Q: What does PBEsol+DMFT give for Fe2Pt3Al (010) (Cmmm) (5.8 Å slab)?
A: The calculated band gap is 0.00 eV.

Task: estimate the HSE result for a slab cut parallel to the (010) plane of InAuZrTe3 (around 8 Å in thickness, indices relative to the ordered structure's axes, outermost In exchanged for Hg).
Answer: DOS within ~0.2 eV of E_F 0.425 states/eV per atom

Q: What does PET-OMAD-S (machine-learned potential) give for KRbCd2Ir2Cl12 (C2)?
A: The cell volume per atom is 28.4 Å³ per atom.

Q: What does r²SCAN give for SrIn2SnO6 (R3)?
A: The a-axis lattice constant is 5.619 angstrom and the unit-cell edge length c is 14.91 angstrom.

Q: What does PBEsol+U give for ReCr2O6 (100) (P4_2/mnm) (4.5 Å slab)?
A: The largest atomic spin magnetic moment is 3.058 μ_B.

Q: What does HSE give for Rh6Al2B (111) (Fm-3m) (18.0 Å slab)?
A: The DOS within ~0.2 eV of E_F is 0.464 states/eV per atom.

Task: estimate the r2SCAN+SOC result for fluorite-type radium difluoride (110) (9.0 Å slab).
Answer: γ_surf 0.44 J/m²

Task: estimate the GGA-PBEsol result for CoPd2 (001) (C2/m) (5.9 Å slab).
Answer: mean nearest-neighbour (NN) spacing 2.508 angstrom, film thickness (nucleus to nucleus) 4.197 angstrom and shortest interatomic contact 2.480 angstrom

Task: estimate the HISS result for ZrNb2Co4Ge4 (Immm) (remark: doubtful: it includes the strain energy of another functional's geometry).
Answer: E_mix (ref. Nb3Co4Ge4 and Zr3Co4Ge4, both Immm) -1.453 meV atom⁻¹

Task: estimate the HSE result for a neutral Au vacancy in AuGeAs2 (I-42d) (32-atom cell, from the pure elements) (remark: doubtful: it includes the strain energy of another functional's geometry).
Answer: defect formation energy 1.27 eV

Task: estimate the r²SCAN result for a neutral rhodium vacancy in MnRhNiGa (F-43m) (32-atom host supercell, chemical potentials taken from the elemental phases).
Answer: defect formation energy 1.26 eV

Q: What does PET-MAD-S 1.6 (machine-learned potential) give for TiRu3P2 (Pmc2_1)?
A: The lowest ω_opt(Γ) (< 0 if imaginary) is 87.30 cm⁻¹.

Task: estimate the GGA-PBEsol result for BaGa2Ge2 (10-11) (P-3m1) (13.4 Å slab).
Answer: DOS within ~0.2 eV of E_F 0.141 states/eV per atom

Q: What does HSE give for a slab cut parallel to the (11-20) plane of CuO2Br (~9 Å thick, indexed on the ordered crystal's axes)?
A: The DOS within ~0.2 eV of E_F is 0.264 states/eV per atom, the spin polarisation in the vicinity of the Fermi level is 9.47 % and the largest atomic spin magnetic moment is 0.944 μ_B.

Task: estimate the WC result for a neutral oxygen vacancy (next to 1 Ga and 1 Ge) in Sr3Ga3Ge2TaO14 (P321) (46-atom host supercell, chemical potentials taken from the elemental phases) (remark: doubtful: it includes the strain energy of another functional's geometry).
Answer: defect formation energy 3.68 eV

Task: estimate the HSE result for the (010) surface of Pd3Au4 (Immm) (3.9 Å film).
Answer: calculated band gap 0.00 eV

Q: What does r²SCAN give for a lanthanum-for-strontium substitution (next to 12 Al and 4 Sr) in Sr3CaAl8 (P3m1) (1 of 9 replaced)?
A: The substitution energy E_sub is -0.74 eV.

Task: estimate the HISS result for a nanosheet of YInI6 (C2) (layer count 2).
Answer: calculated band gap 3.06 eV

Task: estimate the HSE result for Mg5Rh4Ga2 (P-1).
Answer: calculated band gap 0.00 eV

Task: estimate the HSE result for Ga substituting for Al in Pt4Pd3Al (C2/m) (1 in 4).
Answer: substitution energy E_sub 0.99 eV

Task: estimate the GGA-PBEsol result for the (11-20) surface of YScCTe (P63mc) (9.2 Å film).
Answer: γ_surf 1.14 J/m²

Q: What does GGA-PBEsol give for a neutral native oxygen interstitial in Ta2NbSbO10 (Cm) (28-atom simulation cell)?
A: The largest host-atom relaxation distance is 0.659 angstrom.

Task: estimate the HSE result for Ge2Si5C (010) (Cm) (5.5 Å slab) (remark: doubtful: it includes the strain energy of another functional's geometry).
Answer: γ_surf 1.14 J/m²

Task: estimate the r²SCAN result for VIr2 (I4_1/amd).
Answer: a-axis lattice constant 3.786 angstrom, unit-cell edge length c 23.15 angstrom, density 17.43 g/cm3, mean nearest-neighbour (NN) spacing 2.665 angstrom and shortest interatomic contact 2.659 angstrom